First-principles data

SnCSi6 (Pm) / RPBE (remark: doubtful: it includes the strain energy of another functional's geometry) / formation energy referenced to the P21/m phases of SnSi3 and CSi3: -238.2 meV per atom